First-principles data

LDA predicts that Nb<sub>2</sub>C in P-3m1 has an electronic density of states near the Fermi level (within about 0.2 eV) of 0.502 states/eV per atom and an avg. Fermi velocity v<sub>F</sub> of 3.018 10⁵ m/s.

revTPSS gives Laves phase RbBi<sub>2</sub> (+2% (001) biaxial strain) (remark: doubtful: the k-mesh, or the interpolation on it, may be too coarse) an electronic density of states near the Fermi level (within about 0.2 eV) of 0.647 states/eV per atom.

rVV10 predicts that PbSiCSn in R3m (on the lattice of GeSiCSn) has an electronic density of states near the Fermi level (within about 0.2 eV) of 0.358 states/eV per atom and an avg. Fermi velocity v<sub>F</sub> of 8.684 10⁵ m/s.

LDA gives WC-type TaN ((0001)-plane biaxial strain: +3%, cell clamped out of plane) an electronic density of states near the Fermi level (within about 0.2 eV) of 0.044 states/eV per atom, an E<sub>strain</sub> of 50.23 meV per atom and an average in-plane stress (tensile positive) of 24.15 GPa.

PBE gives Pt<sub>2</sub>NiCu<sub>3</sub> in P-3m1 (+1% (0001) biaxial strain) an electronic density of states near the Fermi level (within about 0.2 eV) of 0.849 states/eV per atom, a spin polarization near the Fermi level of -49.91 %, a maximum local spin moment of 0.727 μ_B, an E<sub>strain</sub> of 2.507 meV per atom and an average in-plane stress (tensile positive) of 3.055 GPa.

PBE gives Ag<sub>2</sub>CuSn in Pmm2 (under uniaxial strain of +1% in the [010] direction) an electronic density of states near the Fermi level (within about 0.2 eV) of 0.273 states/eV per atom, an E<sub>strain</sub> of 0.379 meV per atom and a uniaxial stress (tension positive) of 0.593 GPa.

PBEsol predicts that In in Pm-3m has an electronic density of states near the Fermi level (within about 0.2 eV) of 0.531 states/eV per atom, an avg. Fermi velocity v<sub>F</sub> of 13.70 10⁵ m/s, a c<sub>11</sub> of 89.79 GPa, a c<sub>12</sub> of 16.85 GPa and a c<sub>44</sub> of -5.46 GPa.

PBE predicts that Al in Fm-3m (at 4.5 GPa) has an electronic density of states near the Fermi level (within about 0.2 eV) of 0.373 states/eV per atom and an avg. Fermi velocity v<sub>F</sub> of 14.80 10⁵ m/s.

PBE+D3(BJ) predicts that NaAlOSe in Pmm2 (lattice parameters set to AgAlOSe values) (remark: doubtful) has an electronic density of states near the Fermi level (within about 0.2 eV) of 0.196 states/eV per atom.

LDA gives a 2D slab of NbSSe (biaxially strained in plane by +3%) an electronic density of states near the Fermi level (within about 0.2 eV) of 0.962 states/eV per atom, an E<sub>strain</sub> of 23.91 meV per atom and a mean normal membrane stress (tension positive) of 3.713 N/m.

PBE gives CsLiCuF<sub>4</sub> in P4/mmm an electronic density of states near the Fermi level (within about 0.2 eV) of 0.133 states/eV per atom, a spin polarization near the Fermi level of -97.47 % and a maximum local spin moment of 0.717 μ_B.

PBE predicts that Ba<sub>2</sub>PbMoO<sub>6</sub> in P4/mmm has an electronic density of states near the Fermi level (within about 0.2 eV) of 0.362 states/eV per atom and a spin polarization near the Fermi level of 58.66 %.